crystal; symmetry; system; method; remark; ΔE relative to the C2/m configuration [meV atom⁻¹]
Y2Sc2InN5; Cm; -; HSE03; doubtful: it includes the strain energy of another functional's geometry; -1.758
Cd3ZnO4; C2/m; -; r²SCAN; doubtful: it includes the strain energy of another functional's geometry; -0.008
YScIn2N4; Cm; -; LDA; -; 11.47
Zr2CN; Pmmm; -; SevenNet-0 (machine-learned potential); -; 6.791
ScInN2; R-3m; -; SevenNet-0 (machine-learned potential); -; 3.922
YScN2; P2/m; -; GGA-PBE; -; 25.16
Hf3ZrSe8; C2/m; P-3m1 order; r2SCAN+D3(BJ); -; 0.117
MgZnO2; Cm; -; MACE-MPA-0 (machine-learned potential); -; -0.653
Hf2CN; Cm; -; LDA; doubtful: it includes the strain energy of another functional's geometry; -8.325
Li2CoTiO4; P1; P1 order; HSE; "not the ground state; doubtful: it includes the strain energy of another functional's geometry"; -78.01
SnGeSe4; C2/m; P-3m1 order; PET-OMat-S (machine-learned potential); doubtful: it includes the strain energy of another functional's geometry; 4.229
Sr2HfZrO6; Pmma; -; GGA-PBE; -; 0.303
SnGeTe2; C2/m; R-3m order; HSE; doubtful: it includes the strain energy of another functional's geometry; -7.573
NaLiY2S4; P1; Cm order; r²SCAN; -; 22.42
Pb2SeTe; Cm; -; GGA-PBE; doubtful: it includes the strain energy of another functional's geometry; -7.726
Ti2CN; Cm; -; PET-OMat-S (machine-learned potential); -; 2.368
TaNbC2; C2; -; MS2; doubtful: it includes the strain energy of another functional's geometry; 0.212